Simulation summary

PBEsol on rescaled r2SCAN geometries gives an isolated 1.02 nm thick (100) slab of RuSi in Pm3̄m (7-atomic-layer slab with two Si-terminated surfaces) (remark: functionals differ widely on its moments) a highest atom-resolved magnetic moment of 0.00 μ_B.